Ge2ZrF8 (C2/m), 2D sheet, layer count 3
functional: r²SCAN+rVV10
remark: doubtful
mean electron mass: 3.53 m_e

HgCdMg2Se4 (Cm)
functional: HSE06
mean electron mass: 0.15 m_e

ZnHgMg2Se2S2 (C2)
functional: PBEsol
mean electron mass: 0.15 m_e

Cd8O2Se5S (P1)
functional: PBEsol
remark: doubtful: the gap is so narrow that the bands may be inverted
mean electron mass: 0.04 m_e